DFT results

With anisotropic Eliashberg theory in PBEsol, we obtain for Nb2InC MAX phase a superconducting critical temperature Tc (anisotropic Migdal–Eliashberg) of 0.0 K. When it is measured, the superconducting temperature is 7.5 K.